Formula, Method, log base 10 of the area-specific contact resistance in Ω cm²
"substitutional Se on Ge site 2 of plane 2, with 1 Ge and 3 Si nearest neighbors, in sample 10 of an amorphous Ti0.50(Si,Ge)0.50 contact to Si0.5Ge0.5", "a tunnelling model on r2SCAN (VASP, relaxed)", -9.41
"Si0.5Ge0.5 contacted by an amorphous Ti0.50(Si,Ge)0.50 film containing gallium on germanium site 11 (adjacent to 5 Ti, 2 Ge and 1 Si, sample 11)", a tunnelling model on HSE06 + SOC, -9.05
"sample 4 of Si0.5Ge0.5 contacted by amorphous Ti0.33(Si,Ge)0.67 with the Si atom at site 1 of plane 4 (adjacent to 1 Ge and 3 Si) replaced by As", a tunnelling model on HSE06 + SOC, -9.43
"a-Ti0.50Si0.50/Si (contact sample 22, dopant: B_Si, plane 3, site 1, NN: 4 Si)", "a tunnelling model on r2SCAN (our DFT code, unrelaxed)", -9.42
"Sb substituting for Si in atomic layer 1 of the interface between amorphous Ti0.50Si0.50 and Si (site 2, coordinated by 2 Ti and 2 Si, sample 10)", "a tunnelling model on r2SCAN (VASP, relaxed)", -9.39
"Ga for Si in plane 4 (site 1, with 4 Si as neighbours) at a contact of amorphous Ti0.50Si0.50 on Si, sample 11", "a tunnelling model on r2SCAN (VASP, relaxed)", -9.25
Al_Si defect with 1 Ti and 4 Si in its coordination shell at site 5 in plane 1 of the Si/a-Ti0.50Si0.50 junction (wide sample 6), "a tunnelling model on HSE06 (VASP, unrelaxed)", -8.75
"wide sample 10 of the contact of amorphous Ti0.50Si0.50 on silicon with Si replaced by As at plane 4, site 1 (4 Si neighbours)", "a tunnelling model on r2SCAN (VASP, relaxed)", -9.41
P_Si defect with 1 Ti and 4 Si in its coordination shell at site 5 in plane 1 of the Si/a-Ti0.50Si0.50 junction (wide sample 6), "a tunnelling model on r2SCAN (VASP, relaxed, force limit: 0.01)", -9.20
"B substituting for Ge in the amorphous layer at the Ti0.50(Si,Ge)0.50/Si0.5Ge0.5 interface (site 3, coordinated by 4 Ti and 3 Si, wide sample 3)", "a tunnelling model on r2SCAN (VASP, unrelaxed)", -9.06
"a-Ti0.50Si0.50/Si contact sample #19 with Si-site In in the film (site #1, neighbors 3 × Ti, 2 × Si)", "a tunnelling model on r2SCAN (VASP, relaxed)", -9.10
"Sn_i in the a-Ti0.33Si0.67 layer of a contact to Si (site 2, coordination 2 Ti + 6 Si, sample 3)", a tunnelling model on HSE06 + SOC (our DFT code), -9.01